Simulation summary

ZrTiSi2 (space group Pmn21), -1% biaxial strain in the (001) plane by RPBE => calculated energy band gap 0.00 eV
NaLiZrMoO6 (space group R3, rhombohedral) by mBJ => calculated energy band gap 3.06 eV